DFT results

When adsorbed CHCHCCCHCHCCH on Rh(100) is calculated with rev-vdW-DF2, the Bader charge on the adsorbate (net) is -0.88 e, the change in work function due to adsorption of one adsorbate per 1.16 nm² is -0.75 eV and the top harmonic vibrational frequency of the adsorbed species is 3060 cm^-1.
We ran r2SCAN+rVV10 on acetic acid adsorbed on AlN(10-10), with one F on each top Al and one H on each top N (adsorbed as the whole molecule, 1.08 per square nanometre) and found that its Bader charge on the adsorbate (net, positive for electron loss) is 0.02 e and its adsorption-induced vacuum level shift is -0.73 eV.
We ran rev-vdW-DF2 on Co(CH2CHCH2) adsorbed on Co/Si-terminated CoSi2(110) and found that its Bader charge on the adsorbate (net) is -0.67 e, its change in work function due to adsorption of one adsorbate per 1.21 nm² is -0.48 eV and its top harmonic vibrational frequency of the adsorbed species is 3095 cm^-1.
We ran rev-vdW-DF2 on CHCHCHC adsorbed on Ir(111) with an O precoverage of 5.8 nm⁻² (A = 1.03 nm²) and found that its Bader charge on the adsorbate (net) is -0.36 e, its work-function difference between the surface with and without the adsorbate is -0.66 eV and its top harmonic vibrational frequency of the adsorbed species is 3044 cm^-1.
When atomic Si adsorbed on Si-terminated Mo3Si(110) precovered with 8.9 Si per nm² (A = 1.35 nm²) is calculated with rev-vdW-DF2, the Bader charge on the adsorbate (net) is 0.30 e, the work-function difference between the surface with and without the adsorbate is -0.21 eV and the top harmonic vibrational frequency of the adsorbed species is 316 cm^-1.
When Mo(HI)NI adsorbed on Mo/N-terminated β-Mo2N(001) is calculated with rev-vdW-DF2 (remark: some starts fell apart, so it may be short-lived), the Bader charge on the adsorbate (net) is -0.80 e, the change in work function due to adsorption of one adsorbate per 1.08 nm² is -0.17 eV and the top harmonic vibrational frequency of the adsorbed species is 1926 cm^-1.
We ran r2SCAN+rVV10 on MeOH adsorbed on graphite(0001) (adsorbed as the whole molecule, 0.77 per square nanometre) and found that its Bader charge on the adsorbate (net, positive for electron loss) is -0.01 e and its ΔΦ_ads is 0.36 eV.
When SiH3SiH2SiH2 adsorbed on Si-terminated tetragonal MoSi2(112) precovered with 3.6 (Cp) per nm² (A = 1.65 nm²) is calculated with rev-vdW-DF2 (remark: the layer rearranges into a higher form than its reference, and a lower one may exist; the search may have missed a lower arrangement of the layer), the Bader charge on the adsorbate (net) is -0.01 e, the work-function difference between the surface with and without the adsorbate is 0.08 eV and the top harmonic vibrational frequency of the adsorbed species is 2160 cm^-1.
We ran r2SCAN+rVV10 on Hf(NEtMe)4 adsorbed on hydroxylated bixbyite In2O3(111), with 3.4 bridging OH per nm² (adsorbed as the whole molecule, 0.56 per square nanometre) (remark: at best metastable, as a reacted form is lower in r2SCAN+rVV10; a bond of the surface opens) and found that its Bader charge on the adsorbate (net, positive for electron loss) is 0.10 e and its adsorption-induced vacuum level shift is 0.05 eV.
When Co(CO)4 on Al/Co-terminated CoAl(110) with 4.4 preadsorbed CH3 per nm² (A = 0.91 nm²) is calculated with rev-vdW-DF2 (remark: the layer rearranges into a higher form than its reference, and a lower one may exist; a pose with a barely broken bond is lower; an adsorbed state may be short-lived; it may split as it lands), the Bader charge on the adsorbate (net) is -1.18 e, the work-function difference between the surface with and without the adsorbate is 1.45 eV and the top harmonic vibrational frequency of the adsorbed species is 1985 cm^-1.
We ran rev-vdW-DF2 on CH3CCH3 adsorbate on NiAl(100), Al-terminated and found that its Bader charge on the adsorbate (net) is -1.34 e, its change in work function due to adsorption of one adsorbate per 1.0 nm² is -0.13 eV and its top harmonic vibrational frequency of the adsorbed species is 2919 cm^-1.
We ran r2SCAN+rVV10 on ZrCp(NMe2)3 adsorbed on bare θ-TaN(0001), ending in Ta (coverage 1.12 per nm², intact) (remark: partly dissociated, with a bond stretched by over 18%; the surface is metastable, as it has a lower form; at best metastable, as a reacted form is lower in r2SCAN+rVV10) and found that its Bader charge on the adsorbate (net, positive for electron loss) is -2.22 e and its ΔΦ_ads is -2.26 eV.
We ran rev-vdW-DF2 on Ta(CH3)2 adsorbed on Al-terminated Al3Ta(110) precovered with 17.9 Ta per nm² (1.4 nm² cell) (remark: the surface itself rearranges; the layer rearranges into a lower form than its reference; an adsorbed state may be short-lived) and found that its Bader charge on the adsorbate (net) is -0.49 e, its work-function difference between the surface with and without the adsorbate is -0.18 eV and its top harmonic vibrational frequency of the adsorbed species is 2969 cm^-1.
When atomic H adsorbed on Ru/Si-terminated CsCl-type RuSi(110) precovered with 8.2 CH3 per nm² (A = 0.97 nm²) is calculated with rev-vdW-DF2 (remark: the surface itself rearranges), the Bader charge on the adsorbate (net) is -0.15 e, the work-function difference between the surface with and without the adsorbate is 0.10 eV and the top harmonic vibrational frequency of the adsorbed species is 1994 cm^-1.
When AlI3 on Al/Sc-terminated Al3Sc(111) with 4.3 preadsorbed N(CH3)2 per nm² (A = 1.16 nm²) is calculated with rev-vdW-DF2 (remark: an adsorbed state may be short-lived), the Bader charge on the adsorbate (net) is -0.20 e, the work-function difference between the surface with and without the adsorbate is 0.56 eV and the top harmonic vibrational frequency of the adsorbed species is 375 cm^-1.
When the MeOH adsorbate on a clean TiC(100) surface (adsorbed as the whole molecule, 0.82 per square nanometre) is calculated with r2SCAN+rVV10, the Bader charge on the adsorbate (net, positive for electron loss) is -0.01 e and the ΔΦ_ads is -0.54 eV.